DFT results

* amorphous InGaZnO4 (cooled at 270 K/ps), Zn atom (neighbours O at 1.97, 2.01, 2.06 and 2.08 Å; nearest metal Ga at 2.84 Å; 2.54 Å from the defect) at an O vacancy (charge +2; the missing O was bonded to 2 In and 2 Zn; nearest metals In at 2.4 Å, Zn at 2.4 Å, In at 2.4 Å, Zn at 2.5 Å and Zn at 3.2 Å): r2SCAN (remark: such values missed their lab check; a learned potential made the glass) ⁶⁷Zn NQCC (C_Q) -15.0 MHz, EFG asymmetry parameter η 0.79